TlScTe2 in R-3m, temperature: 600, bands: hse06, carriers: electrons, doping: 19
functional: AMSET without the carriers' screening of phonons (r2SCAN's bands fitted to HSE06's, with spin-orbit coupling)
μ_e (AMSET, 600 K): 8 cm² V⁻¹ s⁻¹
AMSET electron mobility along the second-best axis at 600 K: 12 cm² V⁻¹ s⁻¹
ratio of POP to total scattering rate for electrons in the pristine crystal at T = 600 K: 97 %
Fröhlich scattering rate for electrons in the pristine material at 600 K: 259.2 per ps
AMSET carrier mobility at an n-type doping level of 10¹⁹ cm⁻³ and T = 600 K: 8 cm² V⁻¹ s⁻¹
electrical conductivity σ calculated with AMSET for 10¹⁹ cm⁻³ electron doping at 600 K: 16 S/cm